Computed values

crystal & symmetry & theory & effective mass of electrons [m_0] \\
\hline
Ga$_{3}$AsSe$_{3}$ & Cm & r²SCAN+rVV10 & 0.14 \\
MgMnInO4 & P4122 & r²SCAN+U & 3.60 \\
TiV$_{3}$(PO$_{4}$)$_{6}$ & R3 & r²SCAN+U & 6.80 \\
RuBrCl$_{5}$ & C2/c & r²SCAN+rVV10 & 10.00 \\